| Compound | Symmetry | Method | me* [mₑ] |
|---|---|---|---|
| rhombohedral Cs2B12I12 | R-3 | r2SCAN+rVV10 | 1.20 |
| monoclinic ZnBaTeO5 | C2/c | r²SCAN | 0.37 |
| monoclinic ordered AgInSe0.5S1.5 | C2 | r2SCAN+rVV10 | 0.13 |
| Cu(C2SO4F3)2·4H2O | P-1 | r2SCAN+rVV10 | 23.00 |
| monoclinic NaLiSi2O5·2H2O | C2/c | r²SCAN | 0.53 |
| monoclinic IrK5O6 | C2/m | r²SCAN | 27.00 |
| monoclinic RbCsSiTe3 | C2/m | r2SCAN+rVV10 | 0.90 |
| orthorhombic Mo2CaO4 | Cmcm | r2SCAN+U | 1.90 |
| triclinic Ti2Mn3LiO10 | P1 | r2SCAN+U | 12.00 |
| Ra3PbSe4 | Cmmm | r2SCAN+rVV10 | 0.35 |
| monoclinic Pd2AgF6 | C2/m | r²SCAN | 1.20 |
| M'-yttrium tantalate | - | r²SCAN | 1.90 |
| trigonal Rb3Nb3O12B2 | P31m | r²SCAN | 0.83 |
| orthorhombic NpI2Cl3 | Imm2 | r2SCAN+rVV10 | 10.00 |
| rhombohedral HgPbLi2Br6 | R3 | r2SCAN+rVV10 | 2.30 |
| monoclinic TiPuK2Te4 | P2/m | r2SCAN+rVV10 | 4.90 |
| tetragonal SnMnCu2Te4 | I-42m | r2SCAN+rVV10 | 0.22 |
| Ni2Fe3Nb(PO4)6 | R3 | r2SCAN+U | 24.00 |
| rhombohedral BiRbTeSe | R3m | r2SCAN+rVV10 | 0.19 |
| MnP2S6 | R3 | r2SCAN+rVV10 | 2.10 |
| monoclinic La2Ba2Ge4O13 | C2/c | r²SCAN | 0.47 |
| Rb3Sr2PaO6 | C2/m | r²SCAN | 12.00 |
| rhombohedral TaAm3LiO6 | R-3c | r²SCAN | 1.40 |
| triclinic C12H11Br2NO2 | P-1 | r2SCAN+rVV10 | 14.00 |
| monoclinic Ga11BiBa2O20 | Cm | r²SCAN | 0.78 |
| triclinic C16H12BrNO2 | P-1 | r2SCAN+rVV10 | 4.10 |
| cubic Bi13O20 | I23 | r²SCAN | 6.80 |
| Rb2PbNpS4 | P2/m | r2SCAN+rVV10 | 13.00 |
| tetragonal TiFeMgO4 | P41 | r2SCAN+U | 4.60 |
| triclinic C7H12NO5P | P-1 | r2SCAN+rVV10 | 4.10 |
| monoclinic SnO2Se2Cl8 | C2/c | r2SCAN+rVV10 | 1.10 |
| orthorhombic ScCuCaTe3 | Pnma | r2SCAN+rVV10 | 0.68 |